{"compound": "Hf3Zr5N2", "space_group": "Ibam", "method": "r²SCAN", "volume [Å^3/atom]": 19}
{"compound": "BaCrO4", "space_group": "Pnma", "method": "r²SCAN+rVV10", "elongation of the Wulff shape": 1.02, "Wulff shape flatness": 1.05, "percentage of total facet area from the dominant form in the equilibrium morphology [%]": 36, "weighted surface energy γ̄ (Wulff shape) [J/m^2]": 0.54, "ΔE_f (5 nm particle) [eV per atom]": -2.569, "sphericity (Wulff construction)": 0.911}
{"compound": "cubic Ti2C", "system": "F_i", "method": "r²SCAN", "single-atom fluorine binding energy in the host [eV]": 4.56, "ΔV_rel(F_i) [Å3]": 3.4, "F-induced change in net cell magnetic moment (one atom added) [μ_B]": 0.00}
{"compound": "Be3Mo2B2(150) surface", "space_group": "#65", "method": "r²SCAN", "surface energy per unit area [J/m^2]": 2.0}
{"compound": "half-Heusler TiPdSn", "space_group": "F-43m", "method": "r²SCAN", "E_f [eV per atom]": -0.6}
{"compound": "Ni4Co3", "space_group": "#139", "method": "r²SCAN", "largest atomic magnetic moment [μ_B]": 1.99, "J_s [T]": 1.31, "magnitude of the spin polarisation of the Fermi-level density of states [%]": 68, "energy gain of the FM state over the most stable alternative spin configuration [meV per magnetic atom]": 43}
{"compound": "CuBaSeF", "space_group": "#129", "method": "r²SCAN", "computed E_gap [eV]": 1.7, "experiment": "band gap = 3.0 eV (P4/nmm, 298 K, bulk, undoped)"}
{"compound": "InMg2", "space_group": "#189", "method": "r²SCAN", "shear elastic modulus [GPa]": 18, "tensile modulus [GPa]": 47}